Simulation summary

According to r2SCAN+rVV10, TlDyS2 (R-3m) (300 K) has a lattice component of thermal conductivity (κ_l) of 2.1 W m-1 K-1, an isotopically pure lattice thermal conductivity of 2.1 W m-1 K-1, a lattice thermal conductivity κ_L for 100 nm grains of 1.6 W m-1 K-1, a thermal diffusivity of the lattice of 1.4 mm²/s, an isochoric heat capacity Cv of 1.53 MJ/(m³ K) and a specific-heat-weighted anharmonic phonon linewidth in percent of frequency of 3.7.

According to r2SCAN+rVV10, Sr2CaSe3 (P-3m1) (at 300 K) has a lattice component of thermal conductivity (κ_l) of 9.0 W m-1 K-1, an isotopically pure lattice thermal conductivity of 9.5 W m-1 K-1, a lattice thermal conductivity κ_L for 100 nm grains of 6.2 W m-1 K-1, a thermal diffusivity of the lattice of 6.4 mm²/s, an isochoric heat capacity Cv of 1.39 MJ/(m³ K) and a specific-heat-weighted anharmonic phonon linewidth in percent of frequency of 0.76.

At the r2SCAN+U level, Ba3MnNb2O9 (P-3m1) (600 K) shows a κ_lat (a axis) of 2.3 W m-1 K-1, a LTC along the b-axis of 2.3 W m-1 K-1 and a phonon thermal conductivity parallel to c of 1.9 W m-1 K-1.

At the DFT (r2SCAN) level, Y2OS2 (P21/c) (600 K) shows a κ_lat (a axis) of 1.9 W m-1 K-1, a LTC along the b-axis of 2.4 W m-1 K-1 and a phonon thermal conductivity parallel to c of 2.0 W m-1 K-1.

At the DFT (r2SCAN) level, LaVO4 (P4/nbm) (600 K) shows a lattice component of thermal conductivity (κ_l) of 3.4 W m-1 K-1, an isotopically pure lattice thermal conductivity of 3.4 W m-1 K-1, a lattice thermal conductivity κ_L for 100 nm grains of 2.9 W m-1 K-1, a thermal diffusivity of the lattice of 1.2 mm²/s, an isochoric heat capacity Cv of 2.85 MJ/(m³ K) and a specific-heat-weighted anharmonic phonon linewidth in percent of frequency of 4.6.

According to DFT (r2SCAN), MnInCr4S8 (F-43m) (600 K) (remark: metallic, and in good metals electrons carry most of the heat; the lattice part leaves out scattering by electrons, so may be too high) has a lattice component of thermal conductivity (κ_l) of 4.6 W m-1 K-1, an isotopically pure lattice thermal conductivity of 4.6 W m-1 K-1, a lattice thermal conductivity κ_L for 100 nm grains of 2.9 W m-1 K-1, a thermal diffusivity of the lattice of 2.2 mm²/s, an isochoric heat capacity Cv of 2.12 MJ/(m³ K) and a specific-heat-weighted anharmonic phonon linewidth in percent of frequency of 1.8.

According to DFT (r2SCAN), PbLa3VO8 (Cmcm) (300 K) has a κ_lat (a axis) of 3.1 W m-1 K-1, a LTC along the b-axis of 1.2 W m-1 K-1 and a phonon thermal conductivity parallel to c of 2.5 W m-1 K-1.

According to DFT (r2SCAN), PrScO3 (Pnma) (600 K) has a lattice component of thermal conductivity (κ_l) of 2.8 W m-1 K-1, an isotopically pure lattice thermal conductivity of 2.8 W m-1 K-1, a lattice thermal conductivity κ_L for 100 nm grains of 2.2 W m-1 K-1, a thermal diffusivity of the lattice of 0.96 mm²/s, an isochoric heat capacity Cv of 2.97 MJ/(m³ K) and a specific-heat-weighted anharmonic phonon linewidth in percent of frequency of 5.4.

According to r2SCAN+U, MnInMoF6 (P-31c) (300 K) has a κ_lat (a axis) of 1.0 W m-1 K-1, a LTC along the b-axis of 1.0 W m-1 K-1 and a phonon thermal conductivity parallel to c of 0.45 W m-1 K-1.

According to r2SCAN+rVV10, VO(AsO4) (P21/c) (300 K) has a κ_lat (a axis) of 9.8 W m-1 K-1, a LTC along the b-axis of 2.6 W m-1 K-1 and a phonon thermal conductivity parallel to c of 9.6 W m-1 K-1.

According to r2SCAN+U, FeAsO4 (P-1) (600 K) has a lattice component of thermal conductivity (κ_l) of 4.2 W m-1 K-1, an isotopically pure lattice thermal conductivity of 4.2 W m-1 K-1, a lattice thermal conductivity κ_L for 100 nm grains of 3.2 W m-1 K-1, a thermal diffusivity of the lattice of 1.5 mm²/s, an isochoric heat capacity Cv of 2.72 MJ/(m³ K) and a specific-heat-weighted anharmonic phonon linewidth in percent of frequency of 3.9.

According to DFT (r2SCAN), hollandite BaRu6O12 (P4/n) (600 K) (remark: metallic, and in good metals electrons carry most of the heat; the lattice part leaves out scattering by electrons, so may be too high) has a κ_lat (a axis) of 2.1 W m-1 K-1, a LTC along the b-axis of 2.1 W m-1 K-1 and a phonon thermal conductivity parallel to c of 5.0 W m-1 K-1.